Simulation summary

We ran PBEsol+DMFT on monoclinic Zn$_{2}$VO$_{4}$ (zinc vanadium oxide) (#12) and found that its largest local d moment surviving at long times in the paramagnet is 1.000 μ_B and its largest instantaneous d-electron local moment is 1.529 μ_B.